Al$_{2}$Cu$_{2}$S$_{2}$TeSe in Cm by HSE -> mean Al-site bond distance (CN = 9) 2.826 Å